DFT results

formula, space group, system, functional, remark, magnetic moment per atom [μB/atom]
Cu₂Ni₃Co, -, "(0001) thin film, thickness ≈ 12 Å, Pd substituted for the outermost Ni", PBEsol, -, 0.5
corundum-type V₂O₃, -, -, TM, -, 0.8
AgMnSe2, P-3m1, -, r²SCAN, -, 1.0
Rb2LiTiCl6, P-3m1, -, PBEsol+SOC, -, 0.1
Ca4FeO5, I4/m, -, MS-B86bl, -, 0.4
VMoWSe₆, "Cm, monoclinic", "atomically thin sheet, layer number N = 1", r2SCAN+D3(BJ), -, 0.1
TiCr2O6, P-31m, -, PBEsol, -, 0.4
(110) FeRu₂Ta surface, "Fm3̄m, cubic", t_film = 6.5 Å, vdW-DF2, -, 0.9
(0001) NiLi₂O₂ surface, "P3̄m1, trigonal", t_film = 14.8 Å, HSE12s, -, 0.4
BiPdHo, "F4̄3m, cubic", -, PBEsol+U, -, 1.1
Ga₂Rh₄FeAg, "P4/mmm, tetragonal", -, PBEsol, -, 0.6
V₄SbSe₈, "F4̄3m, cubic", -, HSE06, -, 0.6
Ni5Cu3Au, Imm2, -, PBEsol, -, 0.2
(110) SnVS₄ surface, "Imma, orthorhombic", t_film = 9.8 Å, HSEsol, doubtful, 0.1
NiDy₂BaO₅, "Immm, orthorhombic", -, HSE06, -, 1.3
VCa₂O₄, -, "(010) thin film, film thickness ~14 Å, plane indexed on the ordered lattice, Sr replacing the outermost Ca atoms", HSE12s, -, 0.1